Computed values

Task: estimate the DFT (PBEsol) result for MgCuZnCdSe₄ [I4̄, No. 82].
Answer: near-Fermi-level density of states (DOS, window half-width ≈ 0.4 eV) 0.571 states/eV per atom, shear modulus (VRH average) 12.95 GPa, aggregate Young's modulus Y (VRH) 36.19 GPa, maximum zone-centre phonon frequency ω_max of the modelled cell 275.4 cm^-1, mixing enthalpy with respect to I4̄2m MgCuZn₂Se₄ and I4̄2m MgCuCd₂Se₄ -0.084 meV atom⁻¹ and VRH Poisson's ratio 0.397